DFT results

1. Ti₆VSb₂ (P-62m, no. 189): r2SCAN lattice parameter a 7.280 Å, cell parameter along the c axis 3.514 Å
2. InAlSe₂ (C2/c, no. 15), (001) face, 12.3 Å film: LDA EA 4.08 eV
3. Ca₆Zn₅Ga (Cmmm, no. 65): r2SCAN+SOC calculated E_gap 0.00 eV
4. Cu2CdSnSSe3 (Cm), Te substituting for Se (site 2 of 2), 1 in 12: LDA (remark: doubtful: it includes the strain energy of another functional's geometry) substitution energy E_sub 0.50 eV
5. BrI (Cmcm, no. 63): PET-MAD-S 1.6+D3(BJ) (machine-learned potential) mean atomic volume 36.3 Å³/atom
6. Li₄SrBi₂ (C2/m, no. 12): r2SCAN mean atomic volume 24.5 Å³/atom
7. ScV₂AlO₆ (R3, no. 146), point defect Va_Al⁰, 40-atom cell: r2SCAN DOS near EF (about ±0.4 eV) 0.261 states/eV per atom, spin polarisation of the electronic states near the Fermi level 100 %, total spin magnetic moment of the cell 13 μB, maximum atom-resolved spin moment 1.594 μB
8. Ti₂TaRu₄Al (R3m, no. 160): HSE06 DOS near EF (about ±0.4 eV) 0.051 states/eV per atom
9. TaFePt2 (I4/mmm): EAM (force field) lowest optical-branch frequency at the BZ center (negative for an imaginary mode) 100.7 cm^-1
10. Ag₃ZnIn₃ (P6₃/mmc, no. 194), (0001) face, 4.5 Å film: HSE06 calculated E_gap 0.00 eV
11. Pb₅Sn₃Te₈ (Cmmm, no. 65), point defect Na_Pb (site 3 of 3), 1 in 10: N12 (remark: doubtful: the cells may differ in a second way, such as a distortion that only some of them made, so their differences needn't come from the stated change) substitution energy E_sub -0.57 eV
12. BaCaTe₄ (P4/nbm, no. 125), (100) face, 6.9 Å film: HSE06 calculated minimum direct energy gap 2.055 eV
13. Ba₂MgF₆ (P-3m1, no. 164), (10-10) face, 9.9 Å film: optB88-vdW (remark: doubtful: it includes the strain energy of another functional's geometry) surface energy γ 0.89 J m⁻²
14. La₅Sb₃ (P6₃/mcm, no. 193), point defect Bi_Sb, 1 in 12: PBEsol substitution energy E_sub 0.45 eV
15. KLuO₂ (R-3m, no. 166), point defect Va_Lu⁰, 28-atom cell, from the pure elements: rSCAN (remark: doubtful: it includes the strain energy of another functional's geometry) ΔEf 13.27 eV
16. Sc₄CN (C2/m, no. 12), (010) face, 6.5 Å film: r2SCAN+D3(BJ) work function φ 3.07 eV